First-principles data

Within PET-OMat-S (machine-learned potential), the Ba-Ca compound BaCa6 [R-3] (remark: without LO-TO splitting) is found to have a maximum zone-center phonon frequency (no LO-TO splitting) of 140 1/cm.